Computed values

| compound | case | functional | mean Mg-C bond length [Å] | mean Mg-O bond length [Å] | mean d(Mg···Mg), bridged [Å] | closest approach of hydrogen atoms in different molecules [Å] | nearest C–H distance between neighboring molecules [Å] | nearest O–H distance between neighboring molecules [Å] |
|---|---|---|---|---|---|---|---|---|
| solid Mg4(OiPr)4(Me)4 | molecular solid, space group: P2/c, formula units per primitive cell: 2 | rev-vdW-DF2 | 2.116 | 2.068 | 3.042 | 2.22 | 2.82 | 2.79 |